rVV10 gives Hg1 Pb1 S2 (P21/m) (at the lattice parameters of PbSnS2) a highest Γ-point phonon frequency of the simulation cell of 220.1 cm^-1.

MACE-MPA-0 (machine-learned potential) predicts that Mn3CuN (P-4m2) (remark: doubtful) has a highest Γ-point phonon frequency of the simulation cell of 645.3 cm^-1.